- Nd2ReC2 (space group Pnma): phonons alone in r²SCAN, at 300 K r2SCAN electron mean free path at 300 K 5.2 nm
- Mg6Se5S (space group C2/m): r²SCAN formation energy from the elements -1.49 eV atom⁻¹
- RbErMgCl6 (space group P312): HSE06, on the structure from r²SCAN+rVV10, of the electrons alone, at long wavelengths optical birefringence from the HSE06 hybrid functional 0.061, index of refraction calculated with HSE06 1.572
- TlCdO2 (space group P4/mmm): r²SCAN calculated density 9.92 g/cm³, decomposition energy (negative if stable) 157 meV/atom, E_coh 3.06 eV atom⁻¹, Fermi-level density of states 0.21 per eV per atom
- Na2NiO2 (space group Cmc21): r²SCAN+U net spin moment 0.00 μB per atom
- Pt3Ge2Te (space group Pnma), (031)-oriented surface: r²SCAN+rVV10 workfunction 4.83 eV
- KVTeO6 (space group Ima2): r²SCAN+U formation energy from the elements -1.85 eV atom⁻¹
- In3AsSe3 (space group Cm): HSE theoretical lowest direct bandgap 0.93 eV
- PrTaO4 (space group C2/c): HSE V/N 13.5 Å³ per atom
- Th4C3As (space group R-3m): GGA-PBEsol V/N 20.5 Å³ per atom
- ScZrPd6 (space group P63/mmc): r²SCAN theoretical bandgap energy 0.00 eV
- HfZrNi2InBi (space group F-43m), temperature: 300: Boltzmann equation in PET-MAD, on a structure that the potential relaxed and DFT didn't four-phonon scattering fraction for heat-carrying phonons at 300 K (BTE, MLIP) 3.3 %, phonon mean free path at 50% cumulative lattice thermal conductivity at 300 K (BTE, machine-learning potential) 60.2 nm, lattice thermal conductivity κa at 300 K (Boltzmann transport, ML potential) 6.53 W/(m·K), κL along b at 300 K (BTE, MLIP) 6.53 W/(m·K), lattice thermal conductivity along [001] at 300 K obtained by solving the BTE with MLIP force constants 6.53 W/(m·K)
- Sc2PbC (space group R-3m), spin-orbit: if heavy: Ziman's formula (on r²SCAN's electron-phonon coupling, with PBEsol's spin-orbit correction) d ln ρe-ph/dT at T = 300 K (r2SCAN, SOC-corrected where applicable) 0.370 % per K
- PbCuOSe (space group I4/mmm): r²SCAN, from the optical spectrum Drude plasma frequency 2.48 eV
- Be2SiO4 (space group Pmn21): r²SCAN r2SCAN full-QHA average linear CTE at 300 K 4.9 ×10⁻⁶ K⁻¹, percentage of the positive CTE contribution offset by negative-Grüneisen modes at 300 K (r2SCAN) 0.00 %, r2SCAN lattice thermal conductivity to linear CTE ratio κL/α at 300 K 14.50 MW/m [experiment: Be2SiO4 (phenacite, R-3): linear thermal expansion coefficient 6.4 10⁻⁶/K]
- Ni3MnO6 (space group P-1): r²SCANh net spin moment 0.10 μB per atom
- YFeO3 (space group R3c): derived from displacements and Berry phases for the dielectric response (r²SCAN+U) average polar-mode frequency ⟨ω⟩ 279 1/cm
- Y7In2CN4 (space group P-3m1): r²SCAN formation energy from the elements -1.34 eV atom⁻¹
- W3BS8 (space group Pmc21): HSE theoretical bandgap energy 2.33 eV
- ReB2-type RuB2 (space group P63/mmc), spin-orbit: if heavy: anisotropic Eliashberg theory in r²SCAN r2SCAN superconducting critical temperature from the anisotropic Eliashberg equations with any spin–orbit coupling (SOC) correction applied 7.8 K
- AlMoO4 (space group C2/m): an independent-particle absorption spectrum (r²SCAN, shifted to G0W0's gap) theoretical optical absorption edge minus bandgap 0.18 eV, birefringence Δn at 589 nm 0.569, n(589 nm) 2.57
- KInBr2 (space group Cmcm): r²SCAN with independent particles and HSE06's gap polarization anisotropy of the absorption onset 0.55 eV, ε∞ (IPA) 4.76, photovoltaic efficiency limit for an absorber thickness of 500 nm 19.5 %, linear absorption coefficient at a wavelength of 589 nm 5.29 per μm
- ordered Ta1.25Nb0.75O3 (space group R-3), temperature: 300, grain: 50: r²SCAN maximum directional lattice thermal conductivity at 300 K from the Boltzmann transport equation with r2SCAN 11.13 W/(m·K), directionally averaged lattice thermal conductivity κl at 300 K for a monoisotopic composition (Peierls–Boltzmann equation, r2SCAN) 11.05 W/(m·K), four-phonon scattering fraction for heat-carrying modes at 300 K from the Boltzmann transport equation with r2SCAN 1.9 %, Λ50 at 300 K (phonon BTE, r2SCAN) 167.4 nm, aa component of the lattice thermal conductivity tensor at 300 K (BTE with r2SCAN force constants) 11.13 W/(m·K), b-axis lattice thermal conductivity at 300 K from the Boltzmann transport equation with r2SCAN 11.13 W/(m·K)
- MoB4 (space group R-3m), spin-orbit: if heavy: linear response in r²SCAN EPC constant λ 0.31
- Sr3Sc2Ir2O12 (space group P42/n): r²SCAN V/N 13.2 Å³ per atom
- Au2Cd3 (space group P-3m1): r²SCAN+rVV10 ωp (maximum over directions) 7.54 eV
- MgGe3Te4 (space group R3m): r²SCAN+rVV10 G 28 GPa, Young's modulus E 70 GPa
- Cu37In3Ga6Si6 (space group R3m): r²SCAN calculated density 8.36 g/cm³, decomposition energy (negative if stable) 52 meV/atom, E_coh 3.82 eV atom⁻¹, Fermi-level density of states 0.16 per eV per atom
- bismuthinite (Bi2S3) (space group Pnma): r²SCAN+rVV10 net spin moment 0.00 μB per atom
- vaterite-type TbBO3 (space group C2/c): r²SCAN, Reuss's bound at 300 K r2SCAN-calculated K_Reuss at 300 K 170.7 GPa
- MnAl2O4 spinel, temperature: 300, grain: 20: r²SCAN+U (remark: without scattering by spins) lattice thermal conductivity along the most conductive direction at 300 K (BTE, r2SCAN+U) 18.78 W/(m·K), orientation-averaged κph at 300 K with all elements monoisotopic (Boltzmann transport, r2SCAN with a Hubbard U correction) 18.80 W/(m·K), lattice thermal conductivity along the a axis at 300 K from the Boltzmann transport equation with r2SCAN+U 18.78 W/(m·K), b-axis lattice thermal conductivity κl at T = 300 K from Boltzmann transport theory at the r²SCAN+U level 18.78 W/(m·K), phonon thermal conductivity in the c direction at 300 K from the BTE with r2SCAN+U force constants 18.78 W/(m·K)
- CuScS2 (space group P3m1), (01-11)-oriented surface: r²SCAN (remark: may be polar) specific surface energy 0.55 J/m2